Simulation summary

Calculations on [MoO₂(O₂)₂]2- in aqueous media (roughly pentagonal pyramidal, singlet, ligand bound by 4 O; ligand, in any protonation state: peroxide) with ωB97M-V/SMD//B3LYP-D4 with no outer waters yield a lowest Wiberg bond order from Mo to the ligand's O of 0.48, a highest Wiberg bond order from Mo to the ligand's O of 0.67 and a Wiberg index of the molybdenum–oxo bond of 1.48.
With LAK on r2SCAN geometries, we obtain for an O atom (bonded to 3 Ga; 2.74 Å from the defect) at interstitial H (charge +1; as a hydroxyl; nearest metals Ga at 2.4 Å, Ga at 2.6 Å, Ga at 2.6 Å, Ga at 3.1 Å and Ga at 3.4 Å) in amorphous Ga₂O₃ (remark: such values missed their lab check; a learned potential made the glass; includes a lasting rearrangement of the glass) a ¹⁷O quadrupolar coupling constant C_Q of 4.50 MHz.